First-principles data

ωB97M-V/SMD//B3LYP-D4 predicts that the fourth transition state in the aqueous cleavage of the Si-O bond of SiF3-OHf(OH)3 (a cluster model of a silicate of Hf) by OH⁻ (3 further explicit waters, etchant at 1 mol/L, associative path; at this point: Si-O breaks) has a Si-O Wiberg bond order (bond to the leaving group) of 0.06, an intrinsic atomic orbital charge on the central Si of 1.99 e and an intrinsic atomic orbital charge on the leaving O of -0.90 e.
RPBE ΔSCF on r²SCAN+rVV10 geometries predicts that a C atom (bonded to 2 H, N and C; one of 2 alike) of intact adsorbed HNEt2 on bare (111)-oriented copper surface (coverage = 1.14/nm2) (remark: its lab check passed, but had no case like this; the hole is probably overscreened in this small cell) has a core-level C 1s binding energy (from the Fermi level, calibrated to one measured line) of 285.81 eV.
HSE06 on r²SCAN+rVV10 geometries predicts that polar orthorhombic (Pca21) Hf0.5Zr0.5O2 ((101) film at -3% biaxial strain, one quasi-random Hf16Zr16O64 cell, lowest unconstrained path found for polarization reversal in 32 formula units) has a computed band gap (at the transition state) of 5.8 eV.
rev-vdW-DF2 gives CH2CHCH2 adsorbed on Ir(100) (cell cross-section 1.19 nm^2) a mean formation energy per adsorbate (0.8 per nm², against CH4(g) and H2(g)) of 1.23 eV, a mean formation energy per adsorbate (1.7 per nm², against CH4(g) and H2(g)) of 1.24 eV, a mean formation energy per adsorbate (2.5 per nm², against CH4(g) and H2(g)) of 1.25 eV, a mean formation energy per adsorbate (3.4 per nm², against CH4(g) and H2(g)) of 1.25 eV, a mean formation energy per adsorbate (4.2 per nm², against CH4(g) and H2(g)) of 1.49 eV and a mean formation energy per adsorbate (5.0 per nm², against CH4(g) and H2(g)) of 1.84 eV.
LAK on r²SCAN geometries gives an O atom (bonded to 2 In and 2 Ga at 1.96 to 2.26 Å) in non-crystalline In-Ga oxide of metal composition In:Ga = 1:2 (quenched structure 3, no defects) (remark: such values missed their lab check; a learned potential made the glass) a quadrupole coupling C_Q of ¹⁷O of 3.72 MHz.
transition-state theory with Eckart tunneling on PW6B95-D3(BJ)//ωB97X-D3(BJ) predicts that the TaF4 + GeH3F abstraction channel of the gas-phase TaF5 + GeH3 reaction (remark: not checked against measurements; strong spin-orbit coupling is left out) has a log10 of the rate constant in cm³ molecule⁻¹ s⁻¹ (100 °C, high-pressure limit) of -17.9, a log10 of the rate constant in cm³ molecule⁻¹ s⁻¹ (200 °C, high-pressure limit) of -16.9, a log10 of the rate constant in cm³ molecule⁻¹ s⁻¹ (300 °C, high-pressure limit) of -16.2 and a log10 of the rate constant in cm³ molecule⁻¹ s⁻¹ (400 °C, high-pressure limit) of -15.8.
PBEsol on r²SCAN+rVV10 geometries gives perovskite BaZrO3 with 2 Nd substituting for Ba and 1 Ba vacancy per 8 formula units (lowest-energy configuration found, zero stress, Pmm2, pseudocubic axes a ≤ b ≤ c) (remark: this method missed its lab check) an optical permittivity along a of 4.83, an optical permittivity along b of 4.91 and an optical permittivity along c of 4.90.
harmonic transition-state theory on rev-vdW-DF2 gives the reaction Ni(CH2CHCH2)(Cp)* + H* → Ni(Cp)* + CH3CHCH2* on Al/Ni-terminated NiAl(110) precovered with 10.7 H per nm² (cell cross-section 0.94 nm^2) (remark: this method missed its lab check on clean surfaces' barriers; the path may rise further; only an estimate, as no saddle converged; may be too fast, as any rise to the separated fragments isn't counted) a log10 of the forward rate constant in s⁻¹ (200 °C, per site at unit coverages) of 9.0, a log10 of the forward rate constant in s⁻¹ (300 °C, per site at unit coverages) of 9.5 and a log10 of the forward rate constant in s⁻¹ (400 °C, per site at unit coverages) of 9.9.
binary-encounter-Bethe (BEB) theory on G0W0 levels//ωB97X-D3(BJ) gives gaseous InMe2Br (name: bromodimethylindium) (remark: not checked against measurements) an electron energy at the peak of the ionization cross section of 68 eV.
HSE gives a V_As–2H complex near the Al2O3/Ga-terminated GaAs(001) interface (GaAs side, 1.7 Å from interface 1, i.e. the upper (001) face of GaAs with cation termination meeting Al2O3) (remark: one site in one model; this method missed its lab check) an isotropic Ga-69 hyperfine coupling of the atom with the most spin (charge state -2) of 2254.4 MHz.
HSE predicts that the Na_C defect in C (space group #227) (charge 0, spin 3/2, about Td symmetry, nucleus: Na with 12 C at 1.90 to 2.57 Å, part of the defect, 1.9 Å from the atom with the most spin) (remark: the isotropic part lacks core polarization) has a principal ²³Na hyperfine value (smallest in size) of -40.6 MHz, a principal ²³Na hyperfine value (middle in size) of -40.6 MHz and a principal ²³Na hyperfine value (largest in size) of -40.6 MHz.
HISS gives Cl on O's site in amorphous In-Ga-Zn oxide (In:Ga:Zn = 2:3:1) (at an O site originally bonded to Ga at 1.84 Å, Ga at 1.85 Å, In at 2.16 Å) (remark: a learned potential made the glass; not checked against measurements; one site in one model) a Fermi level, counted upwards from the conduction band minimum, at which the ion takes two electrons and parts into a neutral O vacancy and a distant ion (charge +1) of -0.41 eV.